Simulation summary

Crystal & Space group & Case & Functional & Remark & Result & experiment \\
\hline
L10 NiPt & P4/mmm & - & vdW-DF-C09 & - & net magnetic moment μ 0.53 μ_B/atom & NiPt (disordered, Fm-3m): saturation moment per atom 0.25 μB (disordered, vibrating sample magnetometer) \\
ordered Ge$_{0.25}$Si$_{0.75}$ & #115 & - & DFT-PBEsol & - & volume per atom 20.6 A^3/atom & - \\
NbPt & #38 & uniaxially strained by +0.5% along [001] & DFT-r2SCAN & - & longest center-to-vertex distance in the Nb coordination polyhedron 3.079 Å & - \\
PtPd$_{2}$ & #63 & - & r2SCAN-L & - & volume per atom 15.4 A^3/atom & - \\
Pt$_{3}$Zn$_{5}$ & #65 & - & r2SCAN+SOC & - & average DOS within approximately ±0.2 eV of the Fermi level 0.242 states/eV per atom & - \\
V$_{2}$Ta$_{3}$ & #166 & at the lattice parameters of V$_{2}$Mo$_{3}$ & DFT-r2SCAN & - & calculated E$_{g}$ 0.00 eV & - \\
MgHg$_{2}$Te$_{3}$ & #44 & - & DFT (LDA) & without LO-TO splitting & highest phonon wavenumber at q = 0 (without LO–TO splitting) 253 cm⁻¹ & - \\
CuAlO$_{2}$ (copper aluminum oxide) & #166 & - & DFT-HSE06 & - & calculated E$_{g}$ 2.43 eV & - \\